Pt on Si's site next to Sn on Si's site in diamond cubic Si (space group Fd-3m) (charge -1, spin 1/2, about C1 symmetry, nucleus: Pt with 3 Si at 2.31 Å and 1 Sn at 2.56 Å, part of the defect and with the most spin) was studied in r2SCAN on HSE06 geometries (remark: transition-metal guests' couplings missed their lab check; sensitive to the k-mesh; much of the isotropic part may be the PAW potential's error; rough, as it's sensitive to the k-mesh; the orbital term is left out, and may be large; in a test radical the isotropic part was over 25% off the all-electron value), where its ¹⁹⁵Pt isotropic hyperfine constant equals -271 MHz.
Within r2SCAN on HSE06 geometries, Pt substituting for Al (Pt$_\text{Al}$) in 2H-AlN (charge 0, spin 3/2, about C3v symmetry, nucleus: Pt with 4 N at 2.09 to 2.10 Å, part of the defect and with the most spin) (remark: transition-metal guests' couplings missed their lab check; much of the isotropic part may be the PAW potential's error; the orbital term is left out, and may be large; in a test radical the isotropic part was over 25% off the all-electron value) is found to have a ¹⁹⁵Pt isotropic hyperfine constant of -677 MHz.
Within HSE06, Pt substituting for Al (Pt$_\text{Al}$) in sapphire (Al$_{2}$O$_{3}$) (charge +2, spin 1/2, about C1 symmetry, nucleus: Pt with 6 O at 1.90 to 1.98 Å, part of the defect and with the most spin) (remark: transition-metal guests' couplings missed their lab check; much of the isotropic part may be the PAW potential's error; the orbital term is left out, and may be large) is found to have a ¹⁹⁵Pt isotropic hyperfine constant of -546 MHz.